According to rev-vdW-DF2//r²SCAN+rVV10, the reaction O-SiH2I* + H2O + H2O → O-SiH2(OH)* + HI + H2O (co-reactant's ligand exchange; following O-H* + SiH2I2 → O-SiH2I* + HI; the grafted Si is bonded to one O of the surface) on SiO$_{2}$(101) surface (α-cristobalite) bearing 4.9 OH/nm² as single silanols (1.63 nm² cell) (remark: not checked against measurements) has an E$_{ads}$ of both co-adsorbed molecules before reaction (negative if bound) of -1.24 eV, an energy of reaction between isolated reactants and isolated products of -0.07 eV, an overall reaction energy at the best site found, separated reactants to separated products of -0.44 eV, a reaction energy to the adsorbed product state, referenced to the separated reactants, before desorption of -1.10 eV and a total desorption energy of the two gaseous products of 1.03 eV.
According to r2SCAN, an unsaturated bond on a Ga atom bonded to three N atoms, close to the interface of Si$_{3}$N$_{4}$ on the polar faces of GaN (0.6 Å into the GaN from interface 1, the Ga face, (0001), of GaN against Si3N4, total charge 0, reaction: among the atoms of Ga-H + HF, a step that breaks Ga-H, Ga-F, Si-F and N-H and forms Ga-F and H-H) (remark: one path at one site in one model; a more direct path may be much lower; not checked against measurements) has an E(TS) w.r.t. isolated passivated site (q = 0) + gas-phase HF of 0.74 eV.